Calculated properties

Q: What does DFT-HSE06 give for Ti$_{4}$N (space group Pm-3m, No. 221)?
A: The mean density of states in a window of roughly ±0.4 eV centred on E$_{F}$ is 0.717 states/eV per atom.

Q: What does DFT (LDA) give for VIrRh$_{2}$ (space group P4/mmm, No. 123)?
A: The mean density of states in a window of roughly ±0.4 eV centred on E$_{F}$ is 0.722 states/eV per atom.